First-principles data

rVV10 predicts that C3H9BrSn [P21/m] has a volume of 12.0 Å³/atom.

GGA-PBEsol gives tetragonal CaGe2Mg2 [I4/mmm] a lowest optical phonon at the zone centre (negative if imaginary) of 82.95 cm⁻¹.

HSE gives cubic Cd3In [Pm-3m] (biaxially strained by +2.4% in the (001) plane) a calculated band gap of 0.00 eV.

DD-r2SCANH gives monoclinic ordered Al0.5Ga0.5Te [Cm] (biaxially strained by +1.5% in the (001) plane) a calculated band gap of 1.52 eV.

vdW-DF-cx predicts that monoclinic BaBi2MnO8 [C2/m] has a magnetic moment of 0.25 μB/atom.

TASK predicts that MgTe [P42/mnm] (+1% uniaxial strain along [100], other dimensions held) has an onset of strong absorption (10 per μm) of 5.327 eV, a reflectance at 589 nm of 11.35 %, a refractive index at 589 nm of 2.016, an extinction coefficient at 589 nm of 0.000, a refractive index at 193 nm of 2.807 and an extinction coefficient at 193 nm of 1.832.

HSE gives tetragonal NbO5Ta [P4/nmm] a formation energy of -2.86 eV/atom.

PET-MAD-S 1.6 (machine-learned potential) gives rhombohedral BeCd4S5 [R3m] a lowest optical phonon at the zone centre (negative if imaginary) of 29.24 cm⁻¹.

AM05 gives Cd5Cu [P4/mmm] a volume of 18.8 Å³/atom.

GGA-PBEsol predicts that CdPbSSe [R3m] has a volume of 23.9 Å³/atom.

PET-OMat-S (machine-learned potential) predicts that rhombohedral AgInMg2Sc4 [R-3m] has a shear modulus (Hill average) of 26.25 GPa, a Young's modulus (Hill average) of 68.64 GPa, an elastic constant C11 of 113.7 GPa, an elastic constant C12 of 40.43 GPa, an elastic constant C13 of 24.29 GPa and an elastic constant C33 of 129.7 GPa.

LDA gives Pb2LiCuS2F2 [P-4m2] (-3.6% biaxial strain in the (001) plane, other dimensions held) a calculated band gap of 1.13 eV.

PBEsol+SOC predicts that tetragonal CaFe2Si2 [I4/mmm] has a magnetic moment of 0.27 μB/atom.

PBEsol+D3(BJ) gives monoclinic C4H8N12S6 [P2_1/c] (remark: doubtful) a hole mass (harmonic mean over directions) of 1.705 m_e.

r²SCAN gives orthorhombic IrMn5 [Cmmm] a lattice constant a of 3.909 Å, a lattice constant b of 11.16 Å, a lattice constant c of 3.895 Å, a density of 9.128 g/cm³ and a mean distance to the nearest neighbour of 2.677 Å.

TM gives tetragonal CoNi9Pt2 [P4/mmm] a calculated band gap of 0.00 eV.

DD-RSH-CAM gives orthorhombic CdO3Zr [Pnma] a calculated smallest direct gap of 4.891 eV.

GAM predicts that orthorhombic Cd2PtY [Cmcm] has a density of states within about 0.2 eV of the Fermi level of 0.468 states/eV per atom.

HSE06+D3(BJ) predicts that monoclinic ordered Ti0.75Zr0.25S0.75Se1.25 [Cm] (remark: doubtful) has a calculated band gap of 0.38 eV.

PET-OMat-S+D3(BJ) (machine-learned potential) predicts that monoclinic AsITe [P2_1/m] (biaxially strained by +2.4% in the (100) plane) has a volume of 32.9 Å³/atom.

GGA-PBEsol predicts that Pt3SnSb2 [Cmcm] has a volume of 20.4 Å³/atom.

PET-MAD-S 1.6+D3(BJ) (machine-learned potential) predicts that Ga3Al3Sb2PAs3 [Cm] (+3% uniaxial strain along [100]) has an energy relative to the unstrained cell of 6.474 meV/atom and a uniaxial stress, positive in tension of 2.942 GPa.

SevenNet-0 (machine-learned potential) predicts that rhombohedral AgScSe2 [R-3m] has a formation energy of -1.07 eV/atom.

r2SCAN+rVV10 gives MoW3SSe7 [P3m1] a calculated smallest direct gap of 1.122 eV.

MACE-MPA-0 (machine-learned potential) gives orthorhombic RuTa5 [Cmmm] a formation energy of -0.18 eV/atom.

GGA-PBEsol gives monoclinic GeHf2O8Zr [C2/m] a hole mass (harmonic mean over directions) of 2.019 m_e.

PET-OMat-S (machine-learned potential) predicts that cubic CdIr2Sc [Fm-3m] has a bulk modulus of 159 GPa.

evGW0@PBEsol gives monoclinic AsB8N2P3Sb2 [C2] a calculated band gap of 1.84 eV.

optPBE-vdW gives tetragonal C4H8I4Sn [P-42_1c] a calculated smallest direct gap of 2.913 eV.

GW (G0W0@r2SCAN) predicts that rhombohedral BaCl3Rb [R-3] (in the unit cell of RbPbCl3) has a calculated smallest direct gap of 8.236 eV.

LDA predicts that trigonal MoTe8TiW2 [P3m1] has a density of states within about 0.4 eV of the Fermi level of 0.273 states/eV per atom.

HSE06@PBE predicts that cubic F6GeLiTl [F-43m] has a calculated band gap of 5.65 eV.